DFT results

- LiAlSe2 (space group I-42d): r²SCAN+rVV10 magnetic moment per atom 0.0 μB per atom
- tetragonal MgFe2As2 (space group P42/nmc, no. 137): r2SCAN meta-GGA magnetic moment per atom 0.0 μB per atom
- cubic Sc3RuN (space group Pm-3m, no. 221): r2SCAN meta-GGA magnetic moment per atom 0.0 μB per atom
- hexagonal Sr2AlRhO6 (space group P63mc, no. 186): r2SCAN meta-GGA magnetic moment per atom 0.2 μB per atom
- triclinic ferrous molybdate (space group P-1, no. 2): r²SCAN+U magnetic moment per atom 0.0 μB per atom
- orthorhombic TaVB2 (space group Amm2, no. 38): r2SCAN meta-GGA magnetic moment per atom 0.0 μB per atom
- triclinic Li4Al4Ti2Nb4WO25 (space group P1, no. 1): r2SCAN meta-GGA magnetic moment per atom 0.0 μB per atom
- monoclinic AlSn2F7 (space group C2/m, no. 12): r2SCAN meta-GGA magnetic moment per atom 0.0 μB per atom
- rhombohedral Li7Mg6Pd6AgSn7 (space group R3, no. 146): r²SCAN+rVV10 magnetic moment per atom 0.0 μB per atom
- Y2NiB3 (space group Pmmm): r2SCAN meta-GGA magnetic moment per atom 0.0 μB per atom
- tetragonal La5CuCd2 (space group I4/mcm, no. 140): DFT (PBEsol) magnetic moment per atom 0.0 μB per atom
- monoclinic HfSe2S (space group P21/m, no. 11): vdW-DF-cx magnetic moment per atom 0.0 μB per atom
- orthorhombic Ba3Ir (space group Cmcm, no. 63): rev-vdW-DF2 magnetic moment per atom 0.0 μB per atom
- RbAuAl2Te4 (space group P-1): r2SCAN meta-GGA magnetic moment per atom 0.0 μB per atom
- rhombohedral CrTiO3 (space group R3c, no. 161): r2SCAN meta-GGA magnetic moment per atom 0.4 μB per atom
- rhombohedral BaLaScTiO6 (space group R3, no. 146): r2SCAN meta-GGA magnetic moment per atom 0.0 μB per atom
- tetragonal AgCuIn2Te4 (space group I-42m, no. 121): r²SCAN+rVV10 magnetic moment per atom 0.0 μB per atom
- trigonal Hf2ON2 (space group P-3c1, no. 165): HSE06 hybrid DFT magnetic moment per atom 0.0 μB per atom
- BeInGaSnAs4 (space group I-4): r2SCAN meta-GGA magnetic moment per atom 0.0 μB per atom
- rhombohedral Bi3Te4 (space group R-3m, no. 166): r²SCAN+D4 magnetic moment per atom 0.0 μB per atom
- trigonal TiNi2Ga2 (space group P-3m1, no. 164): r2SCAN meta-GGA magnetic moment per atom 0.0 μB per atom
- rhombohedral Ti3Mn4Co5Ge4 (space group R3m, no. 160): r2SCAN meta-GGA magnetic moment per atom 0.3 μB per atom
- orthorhombic Ac2HPO2 (space group Cmcm, no. 63): r²SCAN+D4 magnetic moment per atom 0.0 μB per atom
- C17H50Br (space group P1): r²SCAN+rVV10 (remark: the magnetic order is undecided) magnetic moment per atom 0.0 μB per atom
- triclinic RhTa13O34 (space group P1, no. 1): r²SCAN+rVV10 magnetic moment per atom 0.0 μB per atom
- CsPrGaPS2 (space group C2/m): r²SCAN+rVV10 (remark: 4f moments left out) magnetic moment per atom 0.0 μB per atom
- Sc2Sn3TeO12 (space group Cmm2): r2SCAN meta-GGA magnetic moment per atom 0.0 μB per atom
- trigonal Cs2Hg2ZnSnSb4 (space group P3m1, no. 156): HSE06 hybrid DFT magnetic moment per atom 0.0 μB per atom
- monoclinic Ba3AlN3 (space group C2/m, no. 12): r2SCAN meta-GGA magnetic moment per atom 0.0 μB per atom
- tetragonal Li2Pd2H5 (space group P4/mmm, no. 123): DFT (PBEsol) magnetic moment per atom 0.0 μB per atom
- orthorhombic CoNi2Ga2Ge (space group Cmmm, no. 65): r2SCAN meta-GGA magnetic moment per atom 0.0 μB per atom
- tetragonal ordered PbSe0.2S0.8 (space group I4/m, no. 87): r2SCAN meta-GGA magnetic moment per atom 0.0 μB per atom